According to r2SCAN+rVV10, the reaction Ge-O + NH3 → Ge-NH2 + H-O of one molecule with one Ge-O bond in a-GeO$_2$ (product state for one 1.77 Å Ge–O bond chosen for a low-energy transition state, attacked Ge bonded to 4 O, leaving O bonded to 2 Ge with a bond angle of 114°) (remark: a learned potential made the glass) has a separation between the Ge under attack and the departing O of 3.38 Å, an interatomic distance from the attacked Ge center to the N of the reacting molecule of 1.82 Å, a d(N_molecule–H_transferred) of 1.68 Å and a distance between the leaving O and the transferred H of 1.00 Å.